Calculated properties

| Crystal | Space group | Case | Method | Result | experimental value |
|---|---|---|---|---|---|
| titanium dioxide(B) | - | (100) surface, 11.5-Å-thick slab | PBEsol+U | E_vac − E_VBM 7.25 eV | TiO2 (phase not stated): ionisation energy 7.3 eV |
| Fe2Ni3 | #12 | (100) surface, 3.6-Å-thick slab | DFT-PBEsol | WF 4.72 eV | - |